DFT results

CuIn2AsS2 in I-4m2
functional: MACE-MPA-0+D3(BJ) (machine-learned potential)
formation enthalpy: -0.40 eV/atom

LuGaO3 in R-3c
functional: r2SCAN+D3(BJ)-ATM
mean atomic volume: 10.7 Å³ per atom

strontium metavanadate(010) surface in C2/m, 7.3 Å thin film
functional: HSE06
ionization potential: 7.30 eV

CaPtSi(001) surface in P2_13, 6.3 Å thin film
functional: rMS-RPBEl
density of states N(E) averaged over approximately EF ± 0.2 eV: 0.541 states/eV per atom

potassium manganese fluoride in Pnma, Cd substituting for Mn, 1-in-8 replacement
functional: r2SCAN+rVV10
remark: not the ground state
computed largest spacing between adjacent energy levels near the Fermi level: 1.869 eV
computed energy gap between occupied and unoccupied states: 1.869 eV

Ba3Au2In7 in C2/m
functional: PBEsol
density of states N(E) averaged over approximately EF ± 0.4 eV: 0.476 states/eV per atom

Ti4N in Pm-3m
functional: HSE06
computed band gap Eg: 0.00 eV

In2GaAlP4 in Pc, neutral Al self-interstitial, 32-site supercell
functional: optB88-vdW
computed largest spacing between adjacent energy levels near the Fermi level: 0.647 eV
computed energy gap between occupied and unoccupied states: 0.000 eV
lab value: undoped Al0.25Ga0.25In0.5P (alloy, F-43m): band gap 2.25 eV (disordered alloy, at direct-indirect crossover composition)